{"formula": "Al6PAs4Sb", "sg": "P3m1", "case": "S atom occupying an As lattice site (site 3 of 4), 1 in 16", "xc": "PET-MAD-S 1.6 (machine-learned potential)", "substitution energy [eV]": -0.5}
{"formula": "InAlPAs", "sg": "P3m1", "case": "S substituting for P, 1 in 9", "xc": "GGA-PBEsol", "remark": "doubtful: it includes the strain energy of another functional's geometry", "substitution energy [eV]": 0.3}
{"formula": "CaPd3O4", "sg": "Pm-3n", "case": "H atom occupying an O lattice site, 1 in 16", "xc": "GGA-PBEsol", "remark": "doubtful", "substitution energy [eV]": 2.5}
{"formula": "CoNi3Si8", "sg": "Pm-3m", "case": "Zn atom occupying a Ni lattice site, 1 in 6", "xc": "GGA-PBE", "remark": "doubtful: it includes the strain energy of another functional's geometry", "substitution energy [eV]": 3.0}
{"formula": "BaMg2P2", "sg": "P-3m1", "case": "Ag atom occupying a Mg lattice site, 1 in 12", "xc": "r²SCAN", "substitution energy [eV]": 2.3}
{"formula": "HfSnSi2O8", "sg": "I-4m2", "case": "Bi atom occupying a Sn lattice site, 1 in 4", "xc": "GGA-PBE", "substitution energy [eV]": 2.1}
{"formula": "InGa2N3", "sg": "P6_3mc", "case": "Ti atom occupying an In lattice site, 1 in 6", "xc": "MACE-MPA-0 (machine-learned potential)", "substitution energy [eV]": -3.2}
{"formula": "ordered Mg0.6Zn0.4O", "sg": "Immm", "case": "Ga atom occupying a Zn lattice site, 1 in 10", "xc": "PET-OMat-S (machine-learned potential)", "substitution energy [eV]": 0.6}
{"formula": "ordered GeS0.25Se0.25Te0.5", "sg": "Pm", "case": "As atom occupying a Se lattice site, 1 in 4", "xc": "PET-OMAD-S (machine-learned potential)", "substitution energy [eV]": 0.6}
{"formula": "Ti3MoSi4", "sg": "Pmmm", "case": "Nb atom occupying a Mo lattice site, under -1.5% of biaxial strain in the (010) plane (on the ordered crystal's own axes), 1 in 4", "xc": "r²SCAN", "substitution energy [eV]": -0.4}
{"formula": "RbSn2AsBr2", "sg": "P-6m2", "case": "S atom occupying a Br lattice site, 1 in 8", "xc": "r²SCAN", "remark": "doubtful", "substitution energy [eV]": 0.8}
{"formula": "In2AlAs2Sb", "sg": "P3m1", "case": "Si substituting for Al, 1 in 4", "xc": "GGA-PBEsol", "substitution energy [eV]": 1.4}
{"formula": "ordered Sn0.5Ge0.5S0.5Te0.5", "sg": "R3m", "case": "Sb atom occupying a Te lattice site, 1 in 7", "xc": "LAK", "remark": "doubtful: it includes the strain energy of another functional's geometry", "substitution energy [eV]": 0.5}
{"formula": "ordered Zr0.25Ti0.75Si2", "sg": "Cm", "case": "Nb atom occupying a Ti lattice site (site 2 of 2), 1 in 6", "xc": "PW91", "remark": "doubtful: it includes the strain energy of another functional's geometry", "substitution energy [eV]": 0.4}
{"formula": "WSe2 (tungsten diselenide)", "case": "vanadium atom occupying a W lattice site in a sheet, 1 in 12", "xc": "GGA-PBEsol", "remark": "doubtful: it includes the strain energy of another functional's geometry", "substitution energy [eV]": -0.3}
{"formula": "FeAu7", "sg": "I4/mmm", "case": "vanadium atom occupying a Fe lattice site, 1 in 4", "xc": "GGA-PBEsol", "substitution energy [eV]": -0.3}
{"formula": "rhombohedral LaAlO3", "sg": "R-3c", "case": "Hf substituting for La, 1 in 8", "xc": "SevenNet-l3i5 (machine-learned potential)", "substitution energy [eV]": 2.7}
{"formula": "LaYAuCuO4", "sg": "P-6m2", "case": "Ag substituting for Cu, 1 in 6", "xc": "r²SCAN", "substitution energy [eV]": 0.6}
{"formula": "Li2HfMoO6", "sg": "R3", "case": "W substituting for Mo, 1 in 4", "xc": "PET-OMAD-S (machine-learned potential)", "substitution energy [eV]": -1.1}
{"formula": "WB4 (tungsten tetraboride)", "sg": "Immm", "case": "Si atom occupying a B lattice site, under +1.5% of biaxial strain in the (001) plane, 1 in 32", "xc": "r²SCAN+SOC", "remark": "doubtful: it includes the strain energy of another functional's geometry", "substitution energy [eV]": 1.2}
{"formula": "ordered Sn0.375Si0.125Ge0.5", "sg": "Cm", "case": "Al atom occupying a Sn lattice site (site 1 of 3), 1 in 12", "xc": "vdW-DF-cx", "remark": "doubtful: it includes the strain energy of another functional's geometry", "substitution energy [eV]": 0.0}
{"formula": "ordered MoS1.5Se0.5", "sg": "P-1", "case": "W atom occupying a Mo lattice site (next to 4 S and 2 Se), 1 in 8", "xc": "PET-OMat-S+D3(BJ) (machine-learned potential)", "substitution energy [eV]": 0.2}
{"formula": "WMo3S5Se3", "sg": "Cm", "case": "Cr substituting for Mo (site 1 of 3), 1 in 6", "xc": "PBE+D3(BJ)", "remark": "doubtful", "substitution energy [eV]": 0.7}
{"formula": "AlIn3NSb3", "sg": "R3m", "case": "Se substituting for N, under +1.2% of biaxial strain in the (0001) plane (on the ordered crystal's own axes), 1 in 4", "xc": "PBE+D3(BJ)", "remark": "doubtful: it includes the strain energy of another functional's geometry", "substitution energy [eV]": -1.8}